First-principles data

a free-standing (011) film of 8 cation layers cut from polar orthorhombic (Pca21) Hf0.5Zr0.5O2, polar axis c, Hf and Zr in alternate planes, at -1.5% biaxial strain, bare
functional: r2SCAN+rVV10
remark: not checked against measurements; it may have no barrier to the lower form; only metastable
vacuum level on the side the polarization points toward minus that on the opposite side: -2.03 eV